{"formula": "monoclinic HfO₂", "sg": "P2₁/c", "case": "Hᵢ–Sc_Hf pair, M_tot = 1 μ_B at q = +1, M_tot = 0 μ_B at q = 0", "xc": "HISS", "remark": "the host also self-traps holes; from an extrapolated curve; such barriers missed their lab check, and real ones can be far lower", "classical thermal barrier for hole capture from the 1D configuration-coordinate model, starting charge state 0 [eV]": 0.05, "hole capture barrier from Marcus theory (initial charge state 0) [eV]": 0.05}
{"formula": "GaN (gallium nitride)", "case": "Coᵢ center, M_tot = 3 μ_B at q = +2, M_tot = 2 μ_B at q = +1", "xc": "HISS", "remark": "such barriers missed their lab check, and real ones can be far lower", "height of the crossing point above the initial-state minimum in the configuration coordinate diagram, electron capture at q = +2 [eV]": 1.66, "Marcus barrier for electron capture in charge state +2 [eV]": 1.49, "classical thermal barrier for hole capture from the 1D configuration-coordinate model, starting charge state +1 [eV]": 0.21, "hole capture barrier from Marcus theory (initial charge state +1) [eV]": 0.21}
{"formula": "hexagonal La₂O₃", "sg": "P3̄m1", "case": "Zn_La center, M_tot = 2 μ_B at q = +1, M_tot = 1 μ_B at q = 0", "xc": "HISS", "remark": "the same atoms are lower as another defect; the host also self-traps holes; from an extrapolated curve; such barriers missed their lab check, and real ones can be far lower", "classical thermal barrier for hole capture from the 1D configuration-coordinate model, starting charge state 0 [eV]": 0.00}
{"formula": "diamond cubic Si", "sg": "Fd-3m", "case": "interstitial Nb, net spin 3 μB at charge +2 and 2 μB at charge +1", "xc": "HSE", "remark": "from an extrapolated curve; such barriers missed their lab check, and real ones can be far lower", "height of the crossing point above the initial-state minimum in the configuration coordinate diagram, electron capture at q = +2 [eV]": 1.79}
{"formula": "4H-SiC", "case": "Nᵢ center, M_tot = 1 μ_B at q = +2, M_tot = 0 μ_B at q = +1", "xc": "HSE", "remark": "such barriers missed their lab check, and real ones can be far lower", "classical thermal barrier for hole capture from the 1D configuration-coordinate model, starting charge state +1 [eV]": 0.08, "hole capture barrier from Marcus theory (initial charge state +1) [eV]": 0.08}
{"formula": "beta-Si3N4", "sg": "P63/m", "case": "C on Si's site next to interstitial H, net spin 1 μB at charge -2 and 0 μB at charge -3, in a metastable form at charge -2", "xc": "HISS", "remark": "one charge is never the lowest (negative U); the carrier changes its orbital on the way; such barriers missed their lab check, and real ones can be far lower", "height of the crossing point above the initial-state minimum in the configuration coordinate diagram, electron capture at q = -2 [eV]": 0.09, "Marcus barrier for electron capture in charge state -2 [eV]": 0.02, "hole capture barrier from Marcus theory (initial charge state -3) [eV]": 0.36}
{"formula": "baddeleyite (ZrO₂)", "case": "S_O center, O site type: 3 × Zr at mean 2.09 Å, spin polarization 0 μB at q = +4 and 1 μB at q = +3", "xc": "HISS", "remark": "it has rearranged away from the named sites; one charge is never the lowest (negative U); a lower electronic state was found; one vibration describes it poorly; such barriers missed their lab check, and real ones can be far lower", "height of the crossing point above the initial-state minimum in the configuration coordinate diagram, electron capture at q = +4 [eV]": 1.23, "Marcus barrier for electron capture in charge state +4 [eV]": 0.04}
{"formula": "β-Ga2O3", "sg": "C2/m", "case": "vacancy of O, on the O site with 3 Ga neighbours at a mean 1.87 Å, net spin 1 μB at charge +1 and 0 μB at charge 0, in a metastable form at charge +1", "xc": "HISS", "remark": "one charge is never the lowest (negative U); from an extrapolated curve; such barriers missed their lab check, and real ones can be far lower", "height of the crossing point above the initial-state minimum in the configuration coordinate diagram, electron capture at q = +1 [eV]": 0.22}
{"formula": "monoclinic ordered Hf₀.₅Zr₀.₅O₂", "sg": "Pc", "case": "V_Zr center, μ_tot(q = -3) = 1 μB, μ_tot(q = -4) = 0 μB, q = -4 in a metastable atomic configuration", "xc": "HSE", "remark": "one charge is never the lowest (negative U); the carrier changes its orbital on the way; the host also self-traps holes; from an extrapolated curve; such barriers missed their lab check, and real ones can be far lower", "classical thermal barrier for hole capture from the 1D configuration-coordinate model, starting charge state -4 [eV]": 0.02}
{"formula": "alpha-quartz SiO2", "sg": "P3221", "case": "interstitial Au, net spin 1 μB at charge +2 and 0 μB at charge +1", "xc": "HSE", "remark": "such barriers missed their lab check, and real ones can be far lower", "classical thermal barrier for hole capture from the 1D configuration-coordinate model, starting charge state +1 [eV]": 0.03, "hole capture barrier from Marcus theory (initial charge state +1) [eV]": 0.04}
{"formula": "Ge", "case": "Pt_Ge center, M_tot = 0 μ_B at q = 0, M_tot = 1 μ_B at q = -1", "xc": "HSE", "remark": "the spin is unsure; the carrier changes its orbital on the way; from an extrapolated curve; such barriers missed their lab check, and real ones can be far lower", "height of the crossing point above the initial-state minimum in the configuration coordinate diagram, electron capture at q = 0 [eV]": 0.17}
{"formula": "AlN (aluminum nitride)", "case": "Ni_Al center, M_tot = 2 μ_B at q = -1, M_tot = 1 μ_B at q = -2", "xc": "HISS", "remark": "such barriers missed their lab check, and real ones can be far lower", "height of the crossing point above the initial-state minimum in the configuration coordinate diagram, electron capture at q = -1 [eV]": 0.20, "Marcus barrier for electron capture in charge state -1 [eV]": 0.16}
{"formula": "zinc blende BAs", "case": "V_B center, M_tot = 2 μ_B at q = -1, M_tot = 1 μ_B at q = -2", "xc": "HSE", "remark": "the spin is unsure; the carrier changes its orbital on the way; from an extrapolated curve; such barriers missed their lab check, and real ones can be far lower", "height of the crossing point above the initial-state minimum in the configuration coordinate diagram, electron capture at q = -1 [eV]": 1.10}
{"formula": "monoclinic InGaZnO₄ (indium gallium zinc oxide)", "sg": "P2/m", "case": "Gaᵢ center, ordered cations, spin moment of 0 μB in the +3 charge state and 1 μB in the +2 charge state, with the +3 state in a metastable geometry", "xc": "HISS", "remark": "the same atoms are lower as another defect; one charge is never the lowest (negative U); such barriers missed their lab check, and real ones can be far lower", "classical thermal barrier for hole capture from the 1D configuration-coordinate model, starting charge state +2 [eV]": 0.96}
{"formula": "alpha-Al₂O₃", "case": "Oᵢ center, M_tot = 1 μ_B at q = +1, M_tot = 0 μ_B at q = 0", "xc": "HISS", "remark": "the carrier changes its orbital on the way; from an extrapolated curve; such barriers missed their lab check, and real ones can be far lower", "classical thermal barrier for hole capture from the 1D configuration-coordinate model, starting charge state 0 [eV]": 0.00}